amorphous oxide of Ga and Zn in the atomic ratio 1:1, O vacancy (charge +1; the missing O was bonded to 1 Ga and 2 Zn; nearest metals Ga at 1.6 Å, Zn at 1.6 Å, Zn at 2.5 Å, Ga at 3.3 Å and Ga at 3.3 Å) | DFT-HSE06 (remark: not checked against measurements; a learned potential made the glass) | E(q) − [E(q+1) + E(q−1)]/2 (positive means charge state q is never stable): 0.92 eV